Calculated properties

[r2SCAN+rVV10] Nb3VCr2Co2 (space group Cmmm): DOS near EF (about ±0.4 eV) = 0.893 states/eV per atom, energy relative to the I4mm ordering = -30.76 meV per atom
[DFT (LDA)] VTeS (space group P2/m), spins alternating (001) planes: total magnetic moment per atom = 0.00 Bohr magnetons per atom
[DFT (r2SCAN)] TiMn₂ZnO₆ (space group R3): shear modulus (VRH average) = 67.72 GPa, modulus of elasticity (Hill average) = 180.6 GPa, elastic modulus C11 = 329.7 GPa, elastic modulus C12 = 147.8 GPa, elastic modulus C13 = 110.4 GPa, elastic modulus C33 = 252.1 GPa
[r2SCAN+D3(BJ)] C₂F₆Hg₂O₆S₂ (space group P1̄), 6 GPa: lowest zone-center optical phonon frequency (negative if imaginary) = 35.54 cm^-1
[DFT (r2SCAN)] AlNaTe₂ (space group P3̄m1): calculated Eg = 1.03 eV
[DFT-PBEsol] Bi3NbO7 (space group C2221): cell parameter a = 7.854 Å, cell parameter along the b axis = 10.85 Å, lattice parameter c = 7.584 Å, crystal density = 8.548 g/cm^3, average distance from each atom to its closest neighbor = 2.125 Å
[DFT (r2SCAN)] Bi₂Ba₅OSe (space group P4/mmm): hole conductivity effective mass (directional harmonic mean) = 0.235 m0, shear modulus (VRH average) = 20.92 GPa, modulus of elasticity (Hill average) = 52.31 GPa, elastic modulus C11 = 66.99 GPa, elastic modulus C12 = 19.04 GPa
[DFT-PBEsol] AlRu₃Ni₄ (space group Pmmm), ε_biax = +1.5% in the (001) plane: V/N = 12.0 A^3/atom